Computed values

Co2CrSi [Fm-3m] | AM05 (remark: doubtful: the average over energy may be far from the value at the Fermi level itself, and can even change the other way) | degree of spin polarisation around E_F: 65.99 %
bcc Fe [Im-3m], (001) surface, 8.5 Å film | PBE | degree of spin polarisation around E_F: -42.74 % | maximum local spin moment: 2.943 μB
L10 iron platinum (110) [P4/mmm], 11.4 Å thick layer | LDA (remark: doubtful) | degree of spin polarisation around E_F: -39.27 %
L10 PtCo (110) [P4/mmm], 7.5 Å thick layer | PBE (remark: doubtful) | degree of spin polarisation around E_F: -65.72 %
Ni₂Fe₂B₃ [C2/c], phosphorus substituting for boron (10-fold site), doped with 8.33% phosphorus | PBEsol | degree of spin polarisation around E_F: -31.46 % | net spin magnetization integrated over the cell: 9.657 μB | maximum local spin moment: 1.320 μB
Cu₂CeSiGe (100) [I4mm], 4.1 Å thick layer | PBE | degree of spin polarisation around E_F: 72.74 % | maximum local spin moment: 0.867 μB
GaMnGe [P4/nmm] | PBE (remark: doubtful) | degree of spin polarisation around E_F: -26.41 %
cubic Laves phase Zn₂Hf, titanium substituting for hafnium, on 1 of 8 sublattice sites | PBEsol | degree of spin polarisation around E_F: -5.25 %
Fe₂RbAs₂ (101) [I4/mmm], 10.7 Å thick layer | LDA (remark: doubtful) | degree of spin polarisation around E_F: -46.04 %
Ag [Fm-3m], Mn substituting for Ag, 1 in 27 | PBE | degree of spin polarisation around E_F: -6.89 % | net spin magnetization integrated over the cell: 4.671 μB | maximum local spin moment: 4.137 μB
CuAl₂, slab cut parallel to the (100) plane, thickness ≈ 13 Å, Ru substituted for the outermost Cu | PBE | degree of spin polarisation around E_F: -16.01 % | maximum local spin moment: 0.395 μB
Al₂AgCo (110) [P4/mmm], 4.0 Å thick layer | LDA (remark: doubtful) | degree of spin polarisation around E_F: -5.57 %
NaTiWO4, neutral Na vacancy in a sheet, 28-atom cell | PBEsol (remark: doubtful: the average over energy may be far from the value at the Fermi level itself, and can even change the other way) | degree of spin polarisation around E_F: 32.94 %
Mn2FeSn [Ama2], (100) surface, 8.6 Å film | PBE | degree of spin polarisation around E_F: -33.76 % | maximum local spin moment: 3.478 μB
L12 MnPt3 [Pm-3m], (111) surface, 4.5 Å film | PBEsol | degree of spin polarisation around E_F: -0.77 % | maximum local spin moment: 4.400 μB
Ni₃CoFe₄ [Cmmm], platinum substituting for nickel (site 3 of 3), doped with 16.7% platinum | PBEsol (remark: doubtful) | degree of spin polarisation around E_F: -22.98 %